Computed values

We ran VASP (PBE+U) on a 800 nm Ga₂₁In₁₅N₃₆ layer (doping level 4E17/cm³) containing Ba impurities and found that its energy of the defect level above the VB edge is 0.9892 eV, its log10 of the trap-assisted (SRH) recombination lifetime is -9.08 s and its open-circuit voltage is 1.35 V.